Formula; Space group; expt.; Theory; Remark; Result
Bi2Se3(0001) on a t-ZrO2(101) substrate; -; -; r2SCAN+rVV10 with HSE06 band edges; -; "valence band lineup (Bi2Se3 measured from ZrO2) 2.35 eV; conduction band lineup (Bi2Se3 measured from ZrO2) -3.13 eV"
TiSi(001)/GaP(110); -; -; r2SCAN+rVV10 with HSE06 band edges; this method failed a lab check: a barrier's change between two metals on one substrate; "electron injection barrier 1.28 eV; hole injection barrier 0.935 eV"
Nb4O5; Cmmm; -; r²SCAN; -; ΔHf -2.39 eV per atom
Ba0.5Ca0.5ZrO3/La0.5Bi0.5In0.5Y0.5O3 heterojunction grown on Ba0.5Ca0.5ZrO3(001); -; -; a dielectric-dependent hybrid with spin–orbit coupling; this method failed a lab check: barrier for electrons; conduction band lineup (La0.5Bi0.5In0.5Y0.5O3 measured from Ba0.5Ca0.5ZrO3) -0.189 eV
ZnTe(110) on a CdZnTe2(112) [zincblende (110)] substrate; -; -; r2SCAN+rVV10 with HSE06 band edges; -; "valence band lineup (ZnTe measured from CdZnTe2) 0.00481 eV; conduction band lineup (ZnTe measured from CdZnTe2) 0.509 eV"
FeRh(100) on a CoPt(001) substrate; -; -; r2SCAN+rVV10; -; "interfacial work of separation 4.32 J/m^2; shortest interfacial contact distance 2.28 Å; work function difference (FeRh minus CoPt) -0.875 eV"
Tb2O2Te(103) on a Ge(110) substrate; -; -; r2SCAN+rVV10 with HSE06 band edges; 4f levels left out; "valence band lineup (Tb2O2Te measured from Ge) -1.28 eV; conduction band lineup (Tb2O2Te measured from Ge) -0.187 eV"
CaO2(001) on a Sr2Ge(100) substrate; -; -; r2SCAN+rVV10; -; "interfacial work of separation 3.03 J/m^2; shortest interfacial contact distance 1.80 Å; interface dipole potential 0.888 eV"
Tc(0001) on a PrMg(111) substrate; -; -; r2SCAN+rVV10; -; "interfacial work of separation 2.73 J/m^2; shortest interfacial contact distance 2.55 Å; work function difference (Tc minus PrMg) 2.21 eV"
CdSiAs2(110) on an InSb(110) substrate; -; -; r2SCAN+rVV10; -; "interfacial work of separation 0.661 J/m^2; shortest interfacial contact distance 2.63 Å; interface dipole potential 0.367 eV"
a-Sc2Ti2O7 deposited on 4H-SiC; -; -; r²SCAN; a learned potential made the glass; "mass density of the insulator 3.44 g/cm3; optical permittivity of the dielectric 4.30"
SrTa2Ir2; I4/mmm; -; r²SCAN; -; ΔHf -0.54 eV per atom
AgInO2(01-12) on a CaO(100) substrate; -; -; r2SCAN+rVV10; -; "interfacial work of separation 1.66 J/m^2; shortest interfacial contact distance 2.21 Å; interface dipole potential 1.67 eV"
Ni3Se2(10-11) on a Ba3In2O6(001) substrate; -; -; r2SCAN+rVV10; this method failed a lab check: work of separation; interfacial work of separation 0.997 J/m^2
PdTe2(0001) on a TiN(100) substrate; -; -; r2SCAN+rVV10; -; "interfacial work of separation 0.987 J/m^2; shortest interfacial contact distance 2.90 Å; work function difference (PdTe2 minus TiN) 2.06 eV"
Sc5O2; C2/m; -; r²SCAN; -; ΔHf -1.78 eV per atom
CaO2(001) on a Ba2OTe(001) substrate; -; -; r2SCAN+rVV10; -; "interfacial work of separation 0.473 J/m^2; shortest interfacial contact distance 2.98 Å; interface dipole potential -0.214 eV"
Tm deposited on CdS(0001); -; -; r2SCAN with HSE06 band edges; "this method failed a lab check: a barrier's change between two contacts on one III–V crystal; this method failed a lab check: a barrier's change between two nitrides or other such compounds on Si or Ge; 4f levels left out"; "electron injection barrier 0.132 eV; hole injection barrier 2.03 eV"
Ag(111)/t-ZrO2(100), fit 4; -; -; r2SCAN+rVV10 with HSE06 band edges; this method failed a lab check: a barrier's change between two metals on one substrate; "electron injection barrier 2.11 eV; hole injection barrier 3.58 eV"
Al0.625Ga0.375As0.8125Sb0.1875/In0.0625Al0.9375As0.9375Sb0.0625 heterojunction grown on In0.5625Al0.4375P(001); -; -; HSE06 with spin–orbit coupling; -; "conduction band lineup (In0.0625Al0.9375As0.9375Sb0.0625 measured from Al0.625Ga0.375As0.8125Sb0.1875) -0.142 eV; valence band lineup (Al0.625Ga0.375As0.8125Sb0.1875 measured from In0.0625Al0.9375As0.9375Sb0.0625) 0.356 eV; theoretical Eg(Al0.625Ga0.375As0.8125Sb0.1875) 1.64 eV; theoretical Eg(In0.0625Al0.9375As0.9375Sb0.0625) 1.85 eV"
SrTa2O6(001) on a CuGaS2(110) substrate; -; -; r2SCAN+rVV10; -; "interfacial work of separation 0.546 J/m^2; shortest interfacial contact distance 1.92 Å; interface dipole potential -0.679 eV"
Sr2Sn(001) on a Si(111) substrate, fit 3; -; -; r2SCAN+rVV10 with HSE06 band edges; -; "valence band lineup (Sr2Sn measured from Si) 0.352 eV; conduction band lineup (Sr2Sn measured from Si) -0.236 eV"
BaGe deposited on Si(110); -; -; r2SCAN with HSE06 band edges; -; "electron injection barrier 0.568 eV; hole injection barrier 0.551 eV"
VSi2 deposited on Si(111); -; VSi2 on Si: Schottky barrier for electrons 0.65 eV (n-type); r2SCAN with HSE06 band edges; -; "electron injection barrier 0.552 eV; hole injection barrier 0.567 eV"
Er on InAlP2(001); -; -; r²SCAN; -; specific interfacial energy -2.62 J/m^2
2D heterostructure HfNCl/GaSe; -; -; HSE06 with r2SCAN's spin-orbit shift; -; "theoretical Eg(GaSe) 2.98 eV; theoretical Eg(HfNCl) 3.37 eV"
PbBr2(001) on a trigonal SiO2(10-10) substrate; -; -; r2SCAN+rVV10; -; shortest interfacial contact distance 2.18 Å
two-layer ZnPS3 slab; -; -; r2SCAN+rVV10; this method failed a lab check: work of separation; work of adhesion 0.256 J/m^2
Pnnm PtO2(010) on Cmcm YBO3(100); -; -; r2SCAN+rVV10; -; "interfacial work of separation 1.41 J/m^2; shortest interfacial contact distance 2.07 Å; interface dipole potential 2.48 eV"
Ca2PI; R-3m; -; DD-r2SCANH with spin-orbit coupling; -; DD-r2SCANH minimum direct gap minus fundamental gap 0.36 eV
YNiSb(110) on a ZnSnO3(11-20) substrate; -; -; r2SCAN+rVV10; -; "interfacial work of separation 2.32 J/m^2; shortest interfacial contact distance 1.98 Å; interface dipole potential -1.44 eV"
ZrN(100)/orthorhombic perovskite BaTiO3(100); -; -; r2SCAN+rVV10 with HSE06 band edges; this method failed a lab check: a barrier's change between two metals on one substrate; "electron injection barrier 0.180 eV; hole injection barrier 3.34 eV"